Crystal; Case; Method; net Bader charge of the hafnium atom in the ground state [e]; Bader charge on Hf in the core-hole state, including the charge of the hole [e]
hydroxylated monoclinic HfO2(-111), with 2.3 terminal OH and 2.3 bridging OH per nm²; "surface Hf atom (bonded to 6 O, and to N of the adsorbate; 1.5 Å below the adsorbate-free surface's top heavy atom) beside intact adsorbed trimethyl(pyrrolidino)silane, coverage 0.76 per nm²"; r²SCAN on r²SCAN+rVV10 geometries; 2.66; 2.78